Computed values

crystal  symmetry  method  result
monoclinic CrBr2  C2/m  r2SCAN+U+rVV10  Br NQCC (absolute value) 90.3 MHz; Br NQR frequency ν_NQR (highest line) 45.8 MHz
Nb5W4Fe  P4/mmm  r²SCAN  minimum niobium–iron bond distance d_min 2.73 Å; minimum niobium–tungsten bond distance d_min 2.78 Å